Computed values

* PtAu7 (Fm-3m): SOGGA11 density of electronic states g(E) within roughly 0.4 eV on either side of the Fermi level 0.280 states/eV per atom
* Zr2TiVN4 (R3m, no. 160), substitutional Ni on the vanadium site (Ni_V), 1 out of 4: SG4 (remark: doubtful: the cells may differ in a second way, such as a distortion that only some of them made, so their differences needn't come from the stated change) density of electronic states g(E) within roughly 0.4 eV on either side of the Fermi level 0.440 states/eV per atom
* ScHf2Zr4Ti (P4/mmm): DFT-r2SCAN density of electronic states g(E) within roughly 0.4 eV on either side of the Fermi level 1.400 states/eV per atom
* Ba4ZnIn2 (I4/mmm, no. 139), substitutional Al on the In site (AlIn), 1 out of 8: r2SCAN+SOC density of electronic states g(E) within roughly 0.4 eV on either side of the Fermi level 0.886 states/eV per atom
* Ti8C3N4 (C2/m, no. 12), substitutional B on the C site (BC) (site 2 of 2), 1 out of 6: HISS density of electronic states g(E) within roughly 0.4 eV on either side of the Fermi level 0.204 states/eV per atom
* V6RhSi (Pm-3, no. 200), substitutional Sn on the Si site (Sn_Si), 1 out of 4: DFT-PBEsol density of electronic states g(E) within roughly 0.4 eV on either side of the Fermi level 1.119 states/eV per atom
* Ti3VSi2Ge2 (Pmmm, no. 47), neutral Ti vacancy (Vac_Ti) (site 3 of 3), 32-atom supercell: DFT-r2SCAN density of electronic states g(E) within roughly 0.4 eV on either side of the Fermi level 0.609 states/eV per atom
* YPt4Ga2Al (R-3m, no. 166), substitutional Pd on the Pt site (PdPt) (4-fold site), 1 out of 16: mBEEF density of electronic states g(E) within roughly 0.4 eV on either side of the Fermi level 0.283 states/eV per atom